Simulation summary

Calculations on W_Zn + H near the interface of amorphous Al2O3 on amorphous InGaZn4O7 (6.9 angstroms inside the InGaZn4O7 (amorphous) from interface 1) with HSE06 hybrid DFT (remark: one site in one model) yield a net magnetic moment (spin only) in charge state +4 of 1 Bohr magnetons and a Hirshfeld spin moment of the W atom carrying the most spin, charge state +4 of 0.74 Bohr magnetons.
Calculations on the band of the O-H stretch of weakly hydrogen-bonded OH bonded to two Al (mixed with the O-H stretch of hydrogen-bonded OH bonded to two Al; one mode per cell) at the reacting site after the step O-H* + SiH2Cl2 → O-SiH2Cl* + HCl on hydroxylated α-Al2O3(0001) (15.3 bridging OH/nm²) (lateral cell size 1.4 nm²) with GGA-PBEsol (remark: the product may have lower forms) yield an average length of the stretching bonds of 0.973 Å.
With r2SCAN + transition-state theory, we obtain for H interstitial in 3:1:2 (In:W:Zn) amorphous In-W-Zn oxide (average over sites) (remark: a learned potential made the glass; not checked against measurements) a base-10 logarithm of the transition-state-theory rate (per second) of the lowest-barrier proton migration step to another O, q = +1, 100 °C of 4.5, a base-10 logarithm of the transition-state-theory rate (per second) of the lowest-barrier proton migration step to another O, q = +1, 250 °C of 7.0 and a base-10 logarithm of the transition-state-theory rate (per second) of the lowest-barrier proton migration step to another O, q = +1, 400 °C of 8.3.
Calculations on P on Si's site near Si on Ni's site in NiSi in Pnma with GGA-PBEsol (remark: not checked against measurements) yield a formation energy relative to the P_Ni substitution of -0.22 eV.
Calculations on the reaction (CH3)2NNH2* → N(CH3)2* + NH2* on Mo(110) precovered with 1.8 CH2CHCHCH2 per nm² (1.12 nm² cell) with optB88-vdW//rev-vdW-DF2 (remark: the same calculation in rev-vdW-DF2 missed its lab check on clean surfaces' barriers; the layer has a lower arrangement that the search missed) yield an energy barrier for the surface reaction from the adsorbed initial state of 0.11 eV and a transition-state destabilisation relative to the clean surface, both energies referenced to the gas (positive = less stable) of 0.18 eV.
With GGA-PBEsol, we obtain for Ta_5 cluster on the clean RuAl(110) surface (energetically best arrangement flat on the substrate) a shortest Ta-Ta distance in the cluster of 2.60 Å, a shortest distance to a surface Ru atom of 2.34 Å, an overall charge state of the cluster from Bader charge analysis of 1.18 e, a net Hirshfeld spin moment of the cluster of 0.7 Bohr magnetons and an adhesion energy relative to the free cluster frozen in its supported geometry (positive = bound) of 25.06 eV.
With binary-encounter-Bethe (BEB) theory on Hartree-Fock orbitals with an ωB97M-V threshold, we obtain for gaseous AlMe(Me-amd) (name: (N,N'-dimethylacetamidinato)(methyl)aluminium) (remark: this method missed its lab check) a peak total electron-impact ionisation cross-section of 20.2 Å².
With rev-vdW-DF2, we obtain for the reaction Pt(Cp)* + H* → Pt* + CpH* on Pt(111) (remark: the saddle is only one stage's, and another may be higher; DFT didn't follow the whole path) a platinum-carbon distance in the activated complex (bond being broken) of 2.14 Å, a dTS(C-H), forming bond of 1.80 Å, a TS imaginary mode frequency with a frozen slab (absolute value) of 125 1/cm, a transition-state net Bader charge of the adsorbate of 0.22 e and a ZPVE correction to the forward barrier height of -0.02 eV.
With harmonic transition-state theory on rev-vdW-DF2, we obtain for H transfer to the surface (Si2H6* → SiH3SiH2* + H*) on the Si-terminated NbSi2(10-12) slab with a preadsorbed I layer of 5.2 atoms nm⁻² (simulation cell of 1.53 nm² in the surface plane) (remark: this method missed its lab check on clean surfaces' barriers; the layer rearranges into a higher form than its reference, and a lower one may exist; no saddle, as the path falls straight to the products) a log10(k_rev/s⁻¹) at 300 °C, per site at unit coverages of 7.4.
Calculations on the point defect Ge_Ti in TiRu in Pm-3m (rich limits from the elemental reference phases or the onset of spontaneous vacancy formation, neglecting secondary compound phases) with r2SCAN meta-GGA (remark: not checked against measurements) yield a dissolution energy of Ge from bulk Ge (Ru-rich) of -1.19 eV and a dissolution energy of Ge from bulk Ge (Ti-rich) of 0.51 eV.
With r2SCAN meta-GGA, we obtain for Si3Ge:Sb (P-4m2, [Sb] = 1.9×10²⁰ cm⁻³, 1.56% of Ge sites) (ordered-alloy model without spin-orbit coupling, periodic arrangement of neutral dopant atoms, undoped bulk r2SCAN cell dimensions) (remark: the same calculation in HSE06 missed its lab check) an electron optical mass (pristine host, rigid-band model, same carrier concentration) of 0.450 mₑ and an unscreened plasma frequency ħω_p (rigid-band model of the undoped host, same electron density) of 0.759 eV.
With G₀W₀@r2SCAN + r2SCAN+rVV10 relaxation energies, we obtain for the point defect Pd_Al in ordered AlSb0.5As0.5 in P-4m2 (atomically ordered alloy) (remark: spin-orbit coupling matters here, and is left out; less sure for a partly filled d or f shell; not converged with the cell's size; not checked against measurements) a (+1/0) thermodynamic transition level above the valence band edge of 0.39 eV and a (0/-1) thermodynamic transition level above the valence band edge of 0.94 eV.